DFT results

compound	space group	system	functional	remark	result
AgCuGa	P-6m2	-	DFT-PBEsol	-	atomic volume 14.5 Å^3/atom
HfTiRuZn	I4/mmm	-	HISS	-	atomic volume 16.0 Å^3/atom
Hf4CB3	Pm-3m	-	DFT-r2SCAN	-	electronic DOS in a window of about ±0.2 eV centered on the Fermi energy 0.402 states/eV per atom
Al2NP	P3m1	pressure: 4.5 GPa	DFT-r2SCAN	-	atomic volume 14.4 Å^3/atom
Y3AgAl3Ge2	P-62m	-	DFT-r2SCAN	-	unit cell dimension a 7.033 Å; unit-cell edge length c 4.278 Å; density 5.444 g cm⁻³; mean nearest-neighbour distance 2.788 Å
W3Te	Pm-3n	on the lattice of Nb3Te	DFT-r2SCAN	-	electronic DOS in a window of about ±0.2 eV centered on the Fermi energy 0.635 states/eV per atom
Pt2AgSn	Fm-3m	-	WC	-	calculated energy band gap 0.00 eV
Ba2Bi2O2S3	C2/m	-	DFT-r2SCAN	without LO-TO splitting	highest-frequency Γ mode without LO–TO splitting 568 cm-1
HfScB4	P6/mmm	-	DFT-PBEsol	-	elastic stiffness coefficient c33 413.3 GPa; elastic stiffness coefficient c44 232.5 GPa; direction-averaged ω_p 5.450 eV; free-carrier plasma energy in the ab plane 5.490 eV; ħω_p,c 5.370 eV; mean ρ_0 × λ over crystal directions 11.87 10⁻¹⁶ Ω m²
Ba4H4At3I	I4mm	-	TASK	-	electron band mass 0.52 m_e
AuHg2GaS4	I-42m	-	r2SCAN+D3(BJ)+SOC	-	ΔH_f -0.39 eV atom⁻¹
Ni3In2Ge	P6/mmm	(11-20)-plane biaxial strain: -2.4%	DFT-PBEsol	-	unit cell dimension a 4.909 Å; unit-cell edge length c 4.341 Å; density 8.560 g cm⁻³; mean nearest-neighbour distance 2.504 Å; minimum first-shell distance around In 2.602 Å; maximum distance from In to its first-shell neighbors 2.876 Å